Formula & Symmetry & Functional & Remark & net spin moment [μ_B/atom] \\
\hline
CeHf$_2$O$_6$ & I4/mmm, #139 & r2SCAN+U & - & 0.00 \\
YPt$_2$Sn & P6$_3$/mmc, #194 & r2SCAN meta-GGA & - & 0.00 \\
CrO(OH) & Pca21 & r2SCAN+rVV10 & - & 0.00 \\
HgCdSe2 & P-4m2 & r2SCAN meta-GGA & - & 0.00 \\
aluminium phosphide & Pbca, #61 & r2SCAN meta-GGA & - & 0.00 \\
ZrIr$_3$B$_4$ & P6$_3$/m, #176 & r2SCAN meta-GGA & - & 0.00 \\
KSmTe$_2$ & R-3m, #166 & DFT (PBE) & 4f moments left out & 0.00 \\
CsPb$_2$RhO$_6$ & P-31m, #162 & r2SCAN+rVV10 & - & 0.00 \\